We ran LAK on arsenic-site carbon (site 1 of 2) in orthorhombic In4NAs2Sb (space group Pmm2, no. 25) (doped with 12.5% carbon) and found that its N(E) within ~0.4 eV of EF is 0.124 states/eV per atom.

When a 2D form of Pb3GeI8 is calculated with PBEsol, the E_vac − E_CBM is 3.91 eV.